Computed values

Within BEEF-vdW, CoGe2Al6 in P-62m is found to have a ΔH_f of -0.1 eV per atom.
VTa2N3 in Amm2 was studied in LDA (remark: doubtful: it includes the strain energy of another functional's geometry), where its ΔH_f equals -1.8 eV per atom.
Within PBEsol, Ga3PAs2 in P63mc is found to have a ΔH_f of -0.3 eV per atom.
AuKH2 in R-3m was studied in HSE06, where its ΔH_f equals -0.3 eV per atom.
Al5WTi2 in Pmm2 was studied in r2SCAN, where its ΔH_f equals -0.3 eV per atom.
Within r2SCAN, NbWTa2C2 in Pm is found to have a ΔH_f of -0.5 eV per atom.
Within PBEsol, Ba2MgS2Br2 in I4/mmm is found to have a ΔH_f of -2.1 eV per atom.
ordered ScIn0.75Ga0.25O3 in P-1 was studied in HSE06 (remark: doubtful: it includes the strain energy of another functional's geometry), where its ΔH_f equals -2.6 eV per atom.
Ni2ReTi3 in P4/mmm was studied in MS-B86bl, where its ΔH_f equals -0.4 eV per atom.
Within PBEsol, TaNbV2O10 in Amm2 is found to have a ΔH_f of -2.5 eV per atom.
Within PBEsol, In5N3P2 in R3m is found to have a ΔH_f of 0.1 eV per atom.
ZnPtHf in P-62m was studied in PET-OMat-S (machine-learned potential), where its ΔH_f equals -0.8 eV per atom.
LaBiGa2O6 in R3 was studied in RPA@r2SCAN, where its ΔH_f equals -2.3 eV per atom.
ordered Ba0.5Ca0.5Au in P4/mmm was studied in PET-OMat-S (machine-learned potential), where its ΔH_f equals -0.7 eV per atom.
BiInK2Cl6 in R3 was studied in LDA (remark: doubtful: it includes the strain energy of another functional's geometry), where its ΔH_f equals -1.5 eV per atom.
SnFeAg2S4 in Fmm2 was studied in BEEF-vdW, where its ΔH_f equals -0.3 eV per atom. As measured, SnFeAg2S4 (phase not stated) has a formation enthalpy of -322.1 kJ/mol (298 K, EMF).
Within OFR2, GaCuTiSc in P4mm is found to have a ΔH_f of -0.3 eV per atom.
Within BEEF-vdW, Bi3O4Cl in P4/mmm is found to have a ΔH_f of -1.3 eV per atom.
SnNaSb in R3m was studied in SCAN (remark: doubtful: it includes the strain energy of another functional's geometry), where its ΔH_f equals -0.3 eV per atom.
Within PET-MAD-S 1.6 (machine-learned potential), V3Te4 in P63/m is found to have a ΔH_f of -0.3 eV per atom.
Within RPA@r2SCAN, AgGaSe2O8 in C2/m is found to have a ΔH_f of -1.0 eV per atom.
Mg2BaSeS2 in Immm was studied in PBEsol, where its ΔH_f equals -1.6 eV per atom.
SnRb2Cl4Br2 in I4/mmm was studied in PBEsol, where its ΔH_f equals -1.5 eV per atom.
Within HSE06, V2Nb2CN3 in P3m1 (remark: doubtful: it includes the strain energy of another functional's geometry) is found to have a ΔH_f of -0.9 eV per atom.